Sr4Bi3 in I-43d / r2SCAN, intrinsic part, bands filled at 300 K / unconventional spin Hall conductivity (r²SCAN, spin polarisation along the spin flow) 0 ħ/e S/cm / σ_SH (r2SCAN) 338 ħ/e S/cm
Hf3TaAl2C2 in P3m1 / r2SCAN, intrinsic part, bands filled at 300 K / unconventional spin Hall conductivity (r²SCAN, spin polarisation along the spin flow) 93 ħ/e S/cm / σ_SH (r2SCAN) -262 ħ/e S/cm